First-principles data

compound & space group & system & functional & remark & result & measured \\
\hline
MgZnO2 & R-3m & temperature: 300 & HSE06 & - & HSE06 BTE lattice thermal conductivity κ$_L$ in the best-conducting direction at room temperature 11.63 W/m·K; mean phonon thermal conductivity κ$_{ph}$ at room temperature for isotopically pure material (Boltzmann transport, HSE06) 11.21 W/m·K; τ$_{4ph}$⁻¹/τ$_{tot}$⁻¹ for heat-carrying phonons at room temperature (HSE06, Boltzmann equation) 10.6 %; phonon mean free path at which the normalized cumulative κ$_L$ reaches 0.5 (BTE with HSE06, T = 300 K) 17.7 nm; lattice thermal conductivity along the a axis at room temperature from the Boltzmann transport equation with HSE06 11.63 W/m·K; lattice thermal conductivity along the b axis at room temperature from the Boltzmann transport equation with HSE06 11.63 W/m·K & - \\
tetragonal MgAl$_2$SiN$_4$ & I-42m, no. 121 & temperature: 300 & HSE06 & - & HSE06 BTE lattice thermal conductivity κ$_L$ in the best-conducting direction at room temperature 124.24 W/m·K; mean phonon thermal conductivity κ$_{ph}$ at room temperature for isotopically pure material (Boltzmann transport, HSE06) 129.44 W/m·K; τ$_{4ph}$⁻¹/τ$_{tot}$⁻¹ for heat-carrying phonons at room temperature (HSE06, Boltzmann equation) 1.8 %; phonon mean free path at which the normalized cumulative κ$_L$ reaches 0.5 (BTE with HSE06, T = 300 K) 169.3 nm; lattice thermal conductivity along the a axis at room temperature from the Boltzmann transport equation with HSE06 124.24 W/m·K; lattice thermal conductivity along the b axis at room temperature from the Boltzmann transport equation with HSE06 124.24 W/m·K & - \\
CuPd3O4 & Pmna & temperature: 300 & HSE06 & without scattering by spins & HSE06 BTE lattice thermal conductivity κ$_L$ in the best-conducting direction at room temperature 77.53 W/m·K; mean phonon thermal conductivity κ$_{ph}$ at room temperature for isotopically pure material (Boltzmann transport, HSE06) 81.38 W/m·K; lattice thermal conductivity along the a axis at room temperature from the Boltzmann transport equation with HSE06 77.53 W/m·K; lattice thermal conductivity along the b axis at room temperature from the Boltzmann transport equation with HSE06 67.00 W/m·K; HSE06 κ$_{ph}$(300 K) along the crystallographic c axis from the Peierls–Boltzmann equation 77.31 W/m·K & - \\
trigonal KGa$_3$Al$_2$SnP$_6$ & P3m1, no. 156 & temperature: 300 & HSE06 & - & HSE06 BTE lattice thermal conductivity κ$_L$ in the best-conducting direction at room temperature 18.88 W/m·K; mean phonon thermal conductivity κ$_{ph}$ at room temperature for isotopically pure material (Boltzmann transport, HSE06) 13.95 W/m·K; τ$_{4ph}$⁻¹/τ$_{tot}$⁻¹ for heat-carrying phonons at room temperature (HSE06, Boltzmann equation) 11.5 %; phonon mean free path at which the normalized cumulative κ$_L$ reaches 0.5 (BTE with HSE06, T = 300 K) 51.0 nm; lattice thermal conductivity along the a axis at room temperature from the Boltzmann transport equation with HSE06 18.88 W/m·K; lattice thermal conductivity along the b axis at room temperature from the Boltzmann transport equation with HSE06 18.88 W/m·K & - \\
ZrTiRu4Ge2 & P4/mmm & temperature: 300 & HSE06 & - & HSE06 BTE lattice thermal conductivity κ$_L$ in the best-conducting direction at room temperature 22.22 W/m·K; mean phonon thermal conductivity κ$_{ph}$ at room temperature for isotopically pure material (Boltzmann transport, HSE06) 27.63 W/m·K; τ$_{4ph}$⁻¹/τ$_{tot}$⁻¹ for heat-carrying phonons at room temperature (HSE06, Boltzmann equation) 8.0 %; phonon mean free path at which the normalized cumulative κ$_L$ reaches 0.5 (BTE with HSE06, T = 300 K) 36.0 nm; lattice thermal conductivity along the a axis at room temperature from the Boltzmann transport equation with HSE06 22.22 W/m·K; lattice thermal conductivity along the b axis at room temperature from the Boltzmann transport equation with HSE06 22.22 W/m·K & - \\
rhombohedral LuCuO$_2$ & R-3m, no. 166 & temperature: 300 & HSE06 & - & HSE06 BTE lattice thermal conductivity κ$_L$ in the best-conducting direction at room temperature 34.37 W/m·K; mean phonon thermal conductivity κ$_{ph}$ at room temperature for isotopically pure material (Boltzmann transport, HSE06) 27.40 W/m·K; τ$_{4ph}$⁻¹/τ$_{tot}$⁻¹ for heat-carrying phonons at room temperature (HSE06, Boltzmann equation) 9.5 %; phonon mean free path at which the normalized cumulative κ$_L$ reaches 0.5 (BTE with HSE06, T = 300 K) 224.8 nm; lattice thermal conductivity along the a axis at room temperature from the Boltzmann transport equation with HSE06 23.44 W/m·K; lattice thermal conductivity along the b axis at room temperature from the Boltzmann transport equation with HSE06 23.44 W/m·K & - \\
trigonal Sr$_2$Al$_2$TiGeO$_6$(BO$_3$)$_2$ & P-3, no. 147 & temperature: 300 & HSE06 & - & HSE06 BTE lattice thermal conductivity κ$_L$ in the best-conducting direction at room temperature 7.63 W/m·K; mean phonon thermal conductivity κ$_{ph}$ at room temperature for isotopically pure material (Boltzmann transport, HSE06) 6.07 W/m·K; τ$_{4ph}$⁻¹/τ$_{tot}$⁻¹ for heat-carrying phonons at room temperature (HSE06, Boltzmann equation) 8.0 %; phonon mean free path at which the normalized cumulative κ$_L$ reaches 0.5 (BTE with HSE06, T = 300 K) 16.9 nm; lattice thermal conductivity along the a axis at room temperature from the Boltzmann transport equation with HSE06 7.63 W/m·K; lattice thermal conductivity along the b axis at room temperature from the Boltzmann transport equation with HSE06 7.63 W/m·K & - \\
trigonal MgZn$_7$O$_8$ & P3m1, no. 156 & - & HSE06 & - & HSE06 BTE lattice thermal conductivity κ$_L$ in the best-conducting direction at room temperature 37.25 W/m·K & - \\
cubic Zn$_4$SeS$_3$ & P-43m, no. 215 & temperature: 300 & HSE06 & - & HSE06 BTE lattice thermal conductivity κ$_L$ in the best-conducting direction at room temperature 20.14 W/m·K; mean phonon thermal conductivity κ$_{ph}$ at room temperature for isotopically pure material (Boltzmann transport, HSE06) 21.31 W/m·K; τ$_{4ph}$⁻¹/τ$_{tot}$⁻¹ for heat-carrying phonons at room temperature (HSE06, Boltzmann equation) 13.3 %; phonon mean free path at which the normalized cumulative κ$_L$ reaches 0.5 (BTE with HSE06, T = 300 K) 245.5 nm; lattice thermal conductivity along the a axis at room temperature from the Boltzmann transport equation with HSE06 20.14 W/m·K; lattice thermal conductivity along the b axis at room temperature from the Boltzmann transport equation with HSE06 20.14 W/m·K & - \\
orthorhombic NaCuO$_2$ (sodium cuprate(III)) & Cmcm, no. 63 & temperature: 300 & HSE06 & - & HSE06 BTE lattice thermal conductivity κ$_L$ in the best-conducting direction at room temperature 35.30 W/m·K; mean phonon thermal conductivity κ$_{ph}$ at room temperature for isotopically pure material (Boltzmann transport, HSE06) 14.86 W/m·K; τ$_{4ph}$⁻¹/τ$_{tot}$⁻¹ for heat-carrying phonons at room temperature (HSE06, Boltzmann equation) 17.2 %; phonon mean free path at which the normalized cumulative κ$_L$ reaches 0.5 (BTE with HSE06, T = 300 K) 13.1 nm; lattice thermal conductivity along the a axis at room temperature from the Boltzmann transport equation with HSE06 35.30 W/m·K; lattice thermal conductivity along the b axis at room temperature from the Boltzmann transport equation with HSE06 4.10 W/m·K & - \\
monoclinic Cu$_2$ZnSiTe$_3$S & Cm, no. 8 & temperature: 300 & HSE06 & - & HSE06 BTE lattice thermal conductivity κ$_L$ in the best-conducting direction at room temperature 5.72 W/m·K; mean phonon thermal conductivity κ$_{ph}$ at room temperature for isotopically pure material (Boltzmann transport, HSE06) 5.38 W/m·K; τ$_{4ph}$⁻¹/τ$_{tot}$⁻¹ for heat-carrying phonons at room temperature (HSE06, Boltzmann equation) 12.6 %; phonon mean free path at which the normalized cumulative κ$_L$ reaches 0.5 (BTE with HSE06, T = 300 K) 109.7 nm; lattice thermal conductivity along the a axis at room temperature from the Boltzmann transport equation with HSE06 5.24 W/m·K; lattice thermal conductivity along the b axis at room temperature from the Boltzmann transport equation with HSE06 5.72 W/m·K & - \\
tetragonal Ga$_3$AlP$_4$ & I-42m, no. 121 & - & HSE06 & - & HSE06 BTE lattice thermal conductivity κ$_L$ in the best-conducting direction at room temperature 58.77 W/m·K & - \\
cubic InAl$_3$As$_4$ & P-43m, no. 215 & - & HSE06 & - & HSE06 BTE lattice thermal conductivity κ$_L$ in the best-conducting direction at room temperature 31.31 W/m·K & - \\
sphalerite (zinc sulphide) & - & temperature: 300 & HSE06 & - & HSE06 BTE lattice thermal conductivity κ$_L$ in the best-conducting direction at room temperature 35.46 W/m·K; mean phonon thermal conductivity κ$_{ph}$ at room temperature for isotopically pure material (Boltzmann transport, HSE06) 39.56 W/m·K; τ$_{4ph}$⁻¹/τ$_{tot}$⁻¹ for heat-carrying phonons at room temperature (HSE06, Boltzmann equation) 17.0 %; phonon mean free path at which the normalized cumulative κ$_L$ reaches 0.5 (BTE with HSE06, T = 300 K) 305.5 nm; lattice thermal conductivity along the a axis at room temperature from the Boltzmann transport equation with HSE06 35.46 W/m·K; lattice thermal conductivity along the b axis at room temperature from the Boltzmann transport equation with HSE06 35.46 W/m·K & thermal conductivity 0.27 W/(cm K) (cubic, 300 K) \\
monoclinic Sc$_2$SnS$_5$ & C2/m, no. 12 & temperature: 300 & HSE06 & - & HSE06 BTE lattice thermal conductivity κ$_L$ in the best-conducting direction at room temperature 8.29 W/m·K; mean phonon thermal conductivity κ$_{ph}$ at room temperature for isotopically pure material (Boltzmann transport, HSE06) 4.73 W/m·K; τ$_{4ph}$⁻¹/τ$_{tot}$⁻¹ for heat-carrying phonons at room temperature (HSE06, Boltzmann equation) 7.4 %; phonon mean free path at which the normalized cumulative κ$_L$ reaches 0.5 (BTE with HSE06, T = 300 K) 40.8 nm; lattice thermal conductivity along the a axis at room temperature from the Boltzmann transport equation with HSE06 1.95 W/m·K; lattice thermal conductivity along the b axis at room temperature from the Boltzmann transport equation with HSE06 8.29 W/m·K & - \\
Pb3Cu8ZnO8 & C2 & - & HSE06 & - & HSE06 BTE lattice thermal conductivity κ$_L$ in the best-conducting direction at room temperature 3.05 W/m·K & - \\
WSeS & P-6m2 & temperature: 300 & HSE06+D3 & - & HSE06 BTE lattice thermal conductivity κ$_L$ in the best-conducting direction at room temperature 115.47 W/m·K; mean phonon thermal conductivity κ$_{ph}$ at room temperature for isotopically pure material (Boltzmann transport, HSE06) 94.76 W/m·K; τ$_{4ph}$⁻¹/τ$_{tot}$⁻¹ for heat-carrying phonons at room temperature (HSE06, Boltzmann equation) 2.9 %; phonon mean free path at which the normalized cumulative κ$_L$ reaches 0.5 (BTE with HSE06, T = 300 K) 275.2 nm; lattice thermal conductivity along the a axis at room temperature from the Boltzmann transport equation with HSE06 115.47 W/m·K; lattice thermal conductivity along the b axis at room temperature from the Boltzmann transport equation with HSE06 115.47 W/m·K & - \\
BeB2S4 & I-4 & temperature: 300, grain: 20 & HSE06 & - & HSE06 BTE lattice thermal conductivity κ$_L$ in the best-conducting direction at room temperature 77.12 W/m·K; mean phonon thermal conductivity κ$_{ph}$ at room temperature for isotopically pure material (Boltzmann transport, HSE06) 66.31 W/m·K; τ$_{4ph}$⁻¹/τ$_{tot}$⁻¹ for heat-carrying phonons at room temperature (HSE06, Boltzmann equation) 2.1 %; phonon mean free path at which the normalized cumulative κ$_L$ reaches 0.5 (BTE with HSE06, T = 300 K) 173.4 nm; lattice thermal conductivity along the a axis at room temperature from the Boltzmann transport equation with HSE06 56.18 W/m·K; lattice thermal conductivity along the b axis at room temperature from the Boltzmann transport equation with HSE06 56.18 W/m·K & - \\
hexagonal lanthana & P-3m1, no. 164 & temperature: 300 & HSE06 & - & HSE06 BTE lattice thermal conductivity κ$_L$ in the best-conducting direction at room temperature 3.36 W/m·K; mean phonon thermal conductivity κ$_{ph}$ at room temperature for isotopically pure material (Boltzmann transport, HSE06) 3.27 W/m·K; τ$_{4ph}$⁻¹/τ$_{tot}$⁻¹ for heat-carrying phonons at room temperature (HSE06, Boltzmann equation) 20.1 %; phonon mean free path at which the normalized cumulative κ$_L$ reaches 0.5 (BTE with HSE06, T = 300 K) 7.8 nm; lattice thermal conductivity along the a axis at room temperature from the Boltzmann transport equation with HSE06 3.36 W/m·K; lattice thermal conductivity along the b axis at room temperature from the Boltzmann transport equation with HSE06 3.36 W/m·K & - \\
tetragonal MgZnS$_2$ & I-42d, no. 122 & temperature: 300 & HSE06 & - & HSE06 BTE lattice thermal conductivity κ$_L$ in the best-conducting direction at room temperature 15.53 W/m·K; mean phonon thermal conductivity κ$_{ph}$ at room temperature for isotopically pure material (Boltzmann transport, HSE06) 15.24 W/m·K; τ$_{4ph}$⁻¹/τ$_{tot}$⁻¹ for heat-carrying phonons at room temperature (HSE06, Boltzmann equation) 8.3 %; phonon mean free path at which the normalized cumulative κ$_L$ reaches 0.5 (BTE with HSE06, T = 300 K) 187.9 nm; lattice thermal conductivity along the a axis at room temperature from the Boltzmann transport equation with HSE06 14.33 W/m·K; lattice thermal conductivity along the b axis at room temperature from the Boltzmann transport equation with HSE06 14.33 W/m·K & - \\
Ga2Al3Ge10P5 & Pmm2 & temperature: 300 & HSE06 & - & HSE06 BTE lattice thermal conductivity κ$_L$ in the best-conducting direction at room temperature 34.88 W/m·K; mean phonon thermal conductivity κ$_{ph}$ at room temperature for isotopically pure material (Boltzmann transport, HSE06) 27.50 W/m·K; τ$_{4ph}$⁻¹/τ$_{tot}$⁻¹ for heat-carrying phonons at room temperature (HSE06, Boltzmann equation) 5.8 %; phonon mean free path at which the normalized cumulative κ$_L$ reaches 0.5 (BTE with HSE06, T = 300 K) 398.2 nm; lattice thermal conductivity along the a axis at room temperature from the Boltzmann transport equation with HSE06 34.88 W/m·K; lattice thermal conductivity along the b axis at room temperature from the Boltzmann transport equation with HSE06 17.52 W/m·K & - \\
GaCrVO4F & C2/m & temperature: 300 & HSE06 & without scattering by spins & HSE06 BTE lattice thermal conductivity κ$_L$ in the best-conducting direction at room temperature 43.07 W/m·K; mean phonon thermal conductivity κ$_{ph}$ at room temperature for isotopically pure material (Boltzmann transport, HSE06) 23.02 W/m·K; lattice thermal conductivity along the a axis at room temperature from the Boltzmann transport equation with HSE06 13.96 W/m·K; lattice thermal conductivity along the b axis at room temperature from the Boltzmann transport equation with HSE06 43.07 W/m·K; HSE06 κ$_{ph}$(300 K) along the crystallographic c axis from the Peierls–Boltzmann equation 11.31 W/m·K & - \\
monoclinic ZnAl$_3$ZrN$_5$ & P2$_1$, no. 4 & - & HSE06 & - & HSE06 BTE lattice thermal conductivity κ$_L$ in the best-conducting direction at room temperature 28.41 W/m·K & - \\
scheelite-type lutetium orthovanadate & I4$_1$/a, no. 88 & temperature: 300 & HSE06 & - & HSE06 BTE lattice thermal conductivity κ$_L$ in the best-conducting direction at room temperature 6.04 W/m·K; mean phonon thermal conductivity κ$_{ph}$ at room temperature for isotopically pure material (Boltzmann transport, HSE06) 5.55 W/m·K; τ$_{4ph}$⁻¹/τ$_{tot}$⁻¹ for heat-carrying phonons at room temperature (HSE06, Boltzmann equation) 3.7 %; phonon mean free path at which the normalized cumulative κ$_L$ reaches 0.5 (BTE with HSE06, T = 300 K) 27.8 nm; lattice thermal conductivity along the a axis at room temperature from the Boltzmann transport equation with HSE06 6.04 W/m·K; lattice thermal conductivity along the b axis at room temperature from the Boltzmann transport equation with HSE06 6.04 W/m·K & LuVO4 (zircon type, I41/amd): thermal conductivity 9.77 W/(m K) (along c) \\
CuPdO2 & I4122 & temperature: 300 & HSE06 & without scattering by spins & HSE06 BTE lattice thermal conductivity κ$_L$ in the best-conducting direction at room temperature 77.71 W/m·K; mean phonon thermal conductivity κ$_{ph}$ at room temperature for isotopically pure material (Boltzmann transport, HSE06) 80.93 W/m·K; lattice thermal conductivity along the a axis at room temperature from the Boltzmann transport equation with HSE06 77.71 W/m·K; lattice thermal conductivity along the b axis at room temperature from the Boltzmann transport equation with HSE06 77.71 W/m·K; HSE06 κ$_{ph}$(300 K) along the crystallographic c axis from the Peierls–Boltzmann equation 71.92 W/m·K & - \\
rhombohedral Zn$_2$SiS$_2$ & R3m, no. 160 & temperature: 300 & HSE06 & - & HSE06 BTE lattice thermal conductivity κ$_L$ in the best-conducting direction at room temperature 22.00 W/m·K; mean phonon thermal conductivity κ$_{ph}$ at room temperature for isotopically pure material (Boltzmann transport, HSE06) 21.73 W/m·K; τ$_{4ph}$⁻¹/τ$_{tot}$⁻¹ for heat-carrying phonons at room temperature (HSE06, Boltzmann equation) 11.7 %; phonon mean free path at which the normalized cumulative κ$_L$ reaches 0.5 (BTE with HSE06, T = 300 K) 338.1 nm; lattice thermal conductivity along the a axis at room temperature from the Boltzmann transport equation with HSE06 22.00 W/m·K; lattice thermal conductivity along the b axis at room temperature from the Boltzmann transport equation with HSE06 22.00 W/m·K & - \\
Lu2IBr5 & Fdd2 & temperature: 300 & HSE06 & - & HSE06 BTE lattice thermal conductivity κ$_L$ in the best-conducting direction at room temperature 0.83 W/m·K; mean phonon thermal conductivity κ$_{ph}$ at room temperature for isotopically pure material (Boltzmann transport, HSE06) 0.61 W/m·K; τ$_{4ph}$⁻¹/τ$_{tot}$⁻¹ for heat-carrying phonons at room temperature (HSE06, Boltzmann equation) 24.7 %; phonon mean free path at which the normalized cumulative κ$_L$ reaches 0.5 (BTE with HSE06, T = 300 K) 14.8 nm; lattice thermal conductivity along the a axis at room temperature from the Boltzmann transport equation with HSE06 0.66 W/m·K; lattice thermal conductivity along the b axis at room temperature from the Boltzmann transport equation with HSE06 0.83 W/m·K & - \\
orthorhombic RbLaSiO$_4$ & P2$_1$2$_1$2$_1$, no. 19 & temperature: 300 & HSE06 & - & HSE06 BTE lattice thermal conductivity κ$_L$ in the best-conducting direction at room temperature 1.83 W/m·K; mean phonon thermal conductivity κ$_{ph}$ at room temperature for isotopically pure material (Boltzmann transport, HSE06) 1.69 W/m·K; τ$_{4ph}$⁻¹/τ$_{tot}$⁻¹ for heat-carrying phonons at room temperature (HSE06, Boltzmann equation) 7.0 %; phonon mean free path at which the normalized cumulative κ$_L$ reaches 0.5 (BTE with HSE06, T = 300 K) 12.3 nm; lattice thermal conductivity along the a axis at room temperature from the Boltzmann transport equation with HSE06 1.73 W/m·K; lattice thermal conductivity along the b axis at room temperature from the Boltzmann transport equation with HSE06 1.83 W/m·K & - \\
orthorhombic Mg$_3$CdO$_4$ & Pmn2$_1$, no. 31 & - & HSE06 & - & HSE06 BTE lattice thermal conductivity κ$_L$ in the best-conducting direction at room temperature 25.71 W/m·K & - \\
monoclinic KFePtO$_4$ & P2/m, no. 10 & temperature: 300 & HSE06 & without scattering by spins & HSE06 BTE lattice thermal conductivity κ$_L$ in the best-conducting direction at room temperature 15.70 W/m·K; mean phonon thermal conductivity κ$_{ph}$ at room temperature for isotopically pure material (Boltzmann transport, HSE06) 8.85 W/m·K; lattice thermal conductivity along the a axis at room temperature from the Boltzmann transport equation with HSE06 8.45 W/m·K; lattice thermal conductivity along the b axis at room temperature from the Boltzmann transport equation with HSE06 15.70 W/m·K; HSE06 κ$_{ph}$(300 K) along the crystallographic c axis from the Peierls–Boltzmann equation 2.58 W/m·K & - \\
ZnAlON & R3m & temperature: 300, grain: 20 & HSE06 & - & HSE06 BTE lattice thermal conductivity κ$_L$ in the best-conducting direction at room temperature 55.80 W/m·K; mean phonon thermal conductivity κ$_{ph}$ at room temperature for isotopically pure material (Boltzmann transport, HSE06) 56.56 W/m·K; τ$_{4ph}$⁻¹/τ$_{tot}$⁻¹ for heat-carrying phonons at room temperature (HSE06, Boltzmann equation) 4.8 %; phonon mean free path at which the normalized cumulative κ$_L$ reaches 0.5 (BTE with HSE06, T = 300 K) 95.4 nm; lattice thermal conductivity along the a axis at room temperature from the Boltzmann transport equation with HSE06 55.80 W/m·K; lattice thermal conductivity along the b axis at room temperature from the Boltzmann transport equation with HSE06 55.80 W/m·K & - \\
Co4Rh2O9 & P-3c1 & temperature: 300 & HSE06 & - & HSE06 BTE lattice thermal conductivity κ$_L$ in the best-conducting direction at room temperature 61.62 W/m·K; mean phonon thermal conductivity κ$_{ph}$ at room temperature for isotopically pure material (Boltzmann transport, HSE06) 61.62 W/m·K; τ$_{4ph}$⁻¹/τ$_{tot}$⁻¹ for heat-carrying phonons at room temperature (HSE06, Boltzmann equation) 1.0 %; phonon mean free path at which the normalized cumulative κ$_L$ reaches 0.5 (BTE with HSE06, T = 300 K) 197.8 nm; lattice thermal conductivity along the a axis at room temperature from the Boltzmann transport equation with HSE06 61.62 W/m·K; lattice thermal conductivity along the b axis at room temperature from the Boltzmann transport equation with HSE06 61.62 W/m·K & - \\